{"formula": "Tl4SbBi3", "sg": "P-43m", "case": "keeping the In4SbBi3 lattice", "xc": "DFT (PBEsol)", "theoretical Eg [eV]": 0.00}
{"formula": "ZrRuRhGa", "sg": "F-43m", "case": "+3.38% shear strain between [110] and [001]", "xc": "PBEsol+DMFT", "theoretical Eg [eV]": 0.00}